Simulation summary

Task: estimate the PET-MAD-S 1.6+D3(BJ) (machine-learned potential) result for an atomically thin sheet of TiSn2S6 (space group C2/m) (2-layer).
Answer: cleaving energy 0.36 J m-2

Task: estimate the DFT-PBE result for the (100) surface of InBi (space group P4/nmm) (7.3 Å film) (remark: doubtful: it includes the strain energy of another functional's geometry).
Answer: γ_surf 0.32 J m-2

Q: What does DFT (LDA) give for In2Ga2AlAs5 (space group Cm)?
A: The cell volume per atom is 24.2 Å^3/atom.

Q: What does MS2 give for a V_Si× center (next to 1 Ge and 3 Si) in Si7Ge (space group P-43m) (Ge-rich limit, 32-atom supercell) (remark: doubtful: it includes the strain energy of another functional's geometry)?
A: The formation energy E_f is 4.25 eV.

Task: estimate the DFT-r2SCAN result for NbMnGe (space group P-62m).
Answer: density of electronic states g(E) within roughly 0.2 eV on either side of the Fermi level 0.627 states/eV per atom, spin polarisation near the Fermi level -12.92 % and max. atomic spin moment m_s 2.940 Bohr magnetons

Q: What does PET-OMat-S+D3(BJ) (machine-learned potential) give for a neutral Sc vacancy (site 2 of 2) in Sc3Y2N5 (space group I4/mmm) (50-atom cell, from the pure elements)?
A: The formation energy E_f is 8.97 eV.

Task: estimate the DFT-PBEsol result for the NiTeSe(11-20) surface (space group P3m1) (3.7 Å thick).
Answer: VBM depth below vacuum 4.38 eV

Q: What does DFT-PBE give for FeCo2Pd (space group P4mm)?
A: The ΔE_f is 0.02 eV/atom.

Task: estimate the PET-OMAD-S (machine-learned potential) result for Nb8As7P (space group P1).
Answer: bulk elastic modulus 158 GPa

Task: estimate the PBE+D3(BJ) result for In2AlGaS2Se2 (space group Pm).
Answer: mean bond length at the Ga site for 4-fold coordination 2.513 angstrom and mean bond length at the Al site for 4-fold coordination 2.434 angstrom

Q: What does DFT-HSE06 give for the β-silicon nitride(0001) surface (space group P6_3/m) (7.3 Å thick)?
A: The VBM depth below vacuum is 6.57 eV.

Task: estimate the DFT-PBEsol result for a Se_S center (next to 1 Nb and 2 Ta) in a sheet of Ta3NbS8 (substitution level 1/24) (remark: doubtful).
Answer: density of electronic states g(E) within roughly 0.4 eV on either side of the Fermi level 0.597 states/eV per atom